Pt(CH2CHCH2)(CH2CHCH) adsorbed on the Pt(111) surface
functional: rev-vdW-DF2
minimum Pt-Pt bond length between adsorbate and surface: 2.60 Å
shortest interfacial C–Pt bond, adsorbate C to surface Pt: 2.08 Å
longest platinum-carbon bond length in the adsorbate: 2.19 Å
longest C–C bond in the adsorbed species: 1.47 Å